[r²SCAN with semicore states] a-Ga-Zn-O (cation ratio Ga:Zn = 5:1), Ga atom (bonded to 5 O at 1.89 to 1.97 Å) (the lower in coupling of 2 such), quenched structure 1, no defects (remark: such values missed their lab check; a learned potential made the glass): quadrupole interaction constant C_Q of the ⁷¹Ga nucleus = 12.6 MHz
[r2SCAN] In-Ga-Zn oxide (amorphous, 5:1:3 metal atomic ratio), Ga atom (bonded to 5 O at 1.84 to 2.06 Å), quenched structure 4, no defects (remark: such values missed their lab check; a learned potential made the glass): quadrupole interaction constant C_Q of the ⁷¹Ga nucleus = -14.5 MHz, electric-field-gradient (EFG) asymmetry η = 0.31
[r2SCAN] a-In-Ga-O (cation ratio In:Ga = 3:1), Ga atom (bonded to 4 O at 1.79 to 1.89 Å), quenched structure 3, no defects (remark: such values missed their lab check; a learned potential made the glass): quadrupole interaction constant C_Q of the ⁷¹Ga nucleus = 19.5 MHz, electric-field-gradient (EFG) asymmetry η = 0.88
[HSE06 on r²SCAN geometries] a-In-Ga-O (cation ratio In:Ga = 1:5), Ga atom (bonded to 4 O; 3.78 Å from the defect) at an O vacancy holding one H (charge -1; as H on metal; the missing O was bonded to 3 Ga; nearest metals Ga at 1.6 Å, In at 1.8 Å, Ga at 2.1 Å, Ga at 3.1 Å and Ga at 3.4 Å) (remark: such values missed their lab check; a learned potential made the glass; metals trap two of the electrons, and in HSE06 such forms are almost never as stable as charge +1): quadrupole interaction constant C_Q of the ⁷¹Ga nucleus = -17.6 MHz
[LAK on r²SCAN geometries] amorphous InGaZnO4, Ga atom (bonded to 4 O; 3.82 Å from the defect) at an O vacancy holding one H (charge -1; as H on metal; the missing O was bonded to 3 In and 1 Ga; nearest metals In at 2.1 Å, In at 2.3 Å, Ga at 2.4 Å, In at 2.6 Å and Ga at 3.7 Å) (remark: such values missed their lab check; a learned potential made the glass; metals trap two of the electrons, and in HSE06 such forms are almost never as stable as charge +1): quadrupole interaction constant C_Q of the ⁷¹Ga nucleus = -16.6 MHz
[r2SCAN] a-Ga2O3, Ga atom (bonded to 4 O; to 5 O without the defect; 3.17 Å from the defect) at an O vacancy (charge +2; the missing O was bonded to 3 Ga; nearest metals Ga at 2.1 Å, Ga at 2.4 Å, Ga at 3.0 Å, Ga at 3.2 Å and Ga at 3.5 Å) (remark: such values missed their lab check; a learned potential made the glass; the structure isn't a minimum in HSE06; includes a lasting rearrangement of the glass): quadrupole interaction constant C_Q of the ⁷¹Ga nucleus = -12.5 MHz, electric-field-gradient (EFG) asymmetry η = 0.64
[LAK on r²SCAN geometries] In-Ga-Zn oxide (amorphous, 1:3:2 metal atomic ratio), Ga atom (bonded to 6 O; 2.57 Å from the defect) at interstitial H (charge +1; as a hydroxyl; nearest metals Zn at 2.4 Å, Zn at 2.5 Å, Ga at 2.6 Å, Zn at 2.7 Å and In at 2.7 Å) (remark: such values missed their lab check; a learned potential made the glass): quadrupole interaction constant C_Q of the ⁷¹Ga nucleus = 26.6 MHz
[LAK on r²SCAN geometries] In-Ga-Zn oxide (amorphous, 1:1:2 metal atomic ratio), Ga atom (bonded to 4 O at 1.75 to 1.94 Å), quenched structure 6, no defects (remark: such values missed their lab check; a learned potential made the glass): quadrupole interaction constant C_Q of the ⁷¹Ga nucleus = -33.4 MHz
[LAK on r²SCAN geometries] amorphous In-Ga-Zn oxide (In:Ga:Zn = 1:2:1), Ga atom (bonded to 4 O; 3.76 Å from the defect) at an O vacancy holding two H (charge 0; as two H on metals; the missing O was bonded to 3 In; nearest metals In at 2.1 Å, In at 2.1 Å, In at 2.1 Å, Ga at 3.2 Å and Zn at 3.7 Å) (remark: such values missed their lab check; a learned potential made the glass; the sign means little, as η is near 1): quadrupole interaction constant C_Q of the ⁷¹Ga nucleus = 14.1 MHz
[LAK on r²SCAN geometries] a-In-Ga-O (cation ratio In:Ga = 1:1), Ga atom (bonded to 4 O; 2.85 Å from the defect) at an O vacancy holding one H (charge +1; as H on metal; the missing O was bonded to 2 In and 1 Ga; nearest metals In at 1.8 Å, In at 2.0 Å, Ga at 2.8 Å, In at 3.6 Å and Ga at 3.7 Å) (remark: such values missed their lab check; a learned potential made the glass; includes a lasting rearrangement of the glass): quadrupole interaction constant C_Q of the ⁷¹Ga nucleus = -18.6 MHz
[LAK on r²SCAN geometries] In-Ga-Zn oxide (amorphous, 1:1:4 metal atomic ratio), Ga atom (bonded to 4 O; 2.75 Å from the defect) at interstitial H (charge +1; as a hydroxyl; nearest metals Zn at 2.3 Å, Zn at 2.5 Å, Zn at 2.5 Å, In at 2.6 Å and Ga at 2.7 Å) (remark: such values missed their lab check; a learned potential made the glass): quadrupole interaction constant C_Q of the ⁷¹Ga nucleus = -15.1 MHz
[LAK on r²SCAN geometries] In-Ga-Zn oxide (amorphous, 2:2:1 metal atomic ratio), Ga atom (bonded to 4 O; 3.86 Å from the defect) at interstitial H (charge +1; as a hydroxyl; nearest metals Ga at 2.4 Å, In at 2.5 Å, Ga at 2.7 Å, Ga at 2.8 Å and In at 3.2 Å) (remark: such values missed their lab check; a learned potential made the glass): quadrupole interaction constant C_Q of the ⁷¹Ga nucleus = 18.3 MHz
[r2SCAN] In-Ga-Zn oxide (amorphous, 3:1:2 metal atomic ratio), Ga atom (bonded to 4 O; 3.52 Å from the defect) at an O vacancy holding one H (charge +1; as H on metal; the missing O was bonded to 1 In and 3 Zn; nearest metals Zn at 2.0 Å, In at 2.1 Å, Zn at 2.4 Å, Zn at 2.5 Å and Zn at 3.4 Å) (remark: such values missed their lab check; a learned potential made the glass): quadrupole interaction constant C_Q of the ⁷¹Ga nucleus = 16.3 MHz, electric-field-gradient (EFG) asymmetry η = 0.58
[r2SCAN] In-Ga-Zn oxide (amorphous, 2:1:2 metal atomic ratio), Ga atom (bonded to 5 O; 2.60 Å from the defect) at interstitial H (charge -1; as a hydroxyl; nearest metals Zn at 2.4 Å, Ga at 2.5 Å, Ga at 2.6 Å, In at 2.8 Å and Ga at 2.8 Å) (remark: such values missed their lab check; a learned potential made the glass; the structure isn't a minimum in HSE06; it may ionize in a larger cell; metals trap two of the electrons, and in HSE06 such forms are almost never as stable as charge +1; includes a lasting rearrangement of the glass): quadrupole interaction constant C_Q of the ⁷¹Ga nucleus = -24.5 MHz, electric-field-gradient (EFG) asymmetry η = 0.52
[r²SCAN with semicore states] amorphous In-Ga-Zn oxide (In:Ga:Zn = 1:3:6), Ga atom (bonded to 4 O at 1.79 to 1.92 Å), defect-free, quenched sample 2 (remark: such values missed their lab check; a learned potential made the glass): quadrupole interaction constant C_Q of the ⁷¹Ga nucleus = -23.7 MHz
[r²SCAN with semicore states] amorphous In-Ga-Zn oxide (In:Ga:Zn = 1:4:1), Ga atom (bonded to 4 O at 1.84 to 1.90 Å), defect-free, quenched sample 1 (remark: such values missed their lab check; a learned potential made the glass; the sign means little, as η is near 1): quadrupole interaction constant C_Q of the ⁷¹Ga nucleus = -16.8 MHz
[HSE06 on r²SCAN geometries] amorphous Ga-Zn oxide (Ga:Zn = 1:2), Ga atom (bonded to 4 O; 3.85 Å from the defect) at an O vacancy (charge 0; the missing O was bonded to 1 Ga and 2 Zn; nearest metals Ga at 1.5 Å, Zn at 1.6 Å, Zn at 2.0 Å, Ga at 3.1 Å and Zn at 3.6 Å) (remark: such values missed their lab check; a learned potential made the glass): quadrupole interaction constant C_Q of the ⁷¹Ga nucleus = 10.1 MHz
[r2SCAN] In-Ga-Zn oxide (amorphous, 3:2:1 metal atomic ratio), Ga atom (bonded to 4 O and 1 H; to 5 O without the defect; 1.70 Å from the defect) at an O vacancy holding one H (charge -1; as H on metal; the missing O was bonded to 2 In and 2 Ga; nearest metals Ga at 2.0 Å, In at 2.1 Å, In at 2.2 Å, Ga at 2.2 Å and In at 3.5 Å) (remark: such values missed their lab check; a learned potential made the glass; metals trap two of the electrons, and in HSE06 such forms are almost never as stable as charge +1): quadrupole interaction constant C_Q of the ⁷¹Ga nucleus = -9.9 MHz, electric-field-gradient (EFG) asymmetry η = 0.60